[r²SCAN+U] FeNa4O4 (space group P-1), (1 1 2) slab, O (out of NaO) termination above Na, Na (out of NaO) and NaFe, from the bulk band edges: VBM depth below vacuum = 4.41 eV
[hybrid DFT (HSE06)] Ta6Mg3O11 (space group P-3m1), (10-10) slab, a half layer of O termination above MgO, from the bulk band edges: VBM depth below vacuum = 4.17 eV
[DFT (r2SCAN)] BaPO3F (space group P21/c), (1 0 0) slab, Ba termination above O, from the bulk band edges: VBM depth below vacuum = 5.89 eV
[hybrid DFT (HSE06)] PtRb2I6 (space group Fm-3m), (1 1 0) slab, 2 I termination above Rb2PtI2, from the bulk band edges: VBM depth below vacuum = 6.35 eV
[hybrid DFT (HSE06)] Mn2Ba2As2O (space group C2/m), (1 1 1) slab, Mn termination above Ba, from the bulk band edges: VBM depth below vacuum = 3.65 eV
[hybrid DFT (HSE06)] Tl2CO3 (space group C2/m), (2 0 1) slab, Tl termination above O, from the bulk band edges: VBM depth below vacuum = 5.91 eV
[DFT (r2SCAN)] full-Heusler TiFe2Si, (1 1 1) slab, Fe termination above Si, from the bulk band edges: VBM depth below vacuum = 3.98 eV
[hybrid DFT (HSE06)] AgZn2GaO4 (space group I-42m), (110) surface, ending in AgGaO2 over O, from the bulk band edges: VBM depth below vacuum = 6.42 eV
[hybrid DFT (HSE06)] MgCaB14 (space group Imma), (1 1 0) slab, a half layer of Mg termination above 2 B, from the bulk band edges: VBM depth below vacuum = 5.35 eV
[hybrid DFT (HSE06)] NbLi3O4 (space group P2/c), (1 0 -1) slab, NbLi3O4 termination above NbLi3O4, from the bulk band edges: VBM depth below vacuum = 7.65 eV
[DFT (r2SCAN)] Si2BP (space group I-42d), (1 1 2) slab, BP termination above Si, from the bulk band edges: VBM depth below vacuum = 5.32 eV
[hybrid DFT (HSE06)] C26H22Bi2Br6S4 (space group P-1), (01-1) surface, ending in H over H and Br, from the bulk band edges: VBM depth below vacuum = 5.55 eV